[an estimate of the branch point (r2SCAN+rVV10)] BaB2S4 (space group Cc): branch-point energy E_BP above the valence-band edge = 1.44 eV
[an estimate of the branch point (r2SCAN+rVV10)] BaCdAsF (space group P4/nmm): branch-point energy E_BP above the valence-band edge = -0.08 eV